Crystal, Symmetry, System, Theory, Result, experiment
potassium tetracyanomercurate (K2Hg(CN)4), No. 227, -, r²SCAN0, elastic constant C33 23.0 GPa; elastic constant C44 2.5 GPa; elastic constant C66 2.5 GPa, -
rock-salt scandium nitride, -, -, HSE, theoretical band-gap energy 0.9 eV, band gap 0.9 eV
ferroelectric lithium tantalate, -, single point on the r2SCAN geometry, HSE, theoretical band-gap energy 5.4 eV, band gap 4.7 eV
zircon-type yttrium orthovanadate, -, -, SCAN, a 7.112 Å; unit-cell edge length c 6.273 Å, a = 7.144 Å (tetragonal)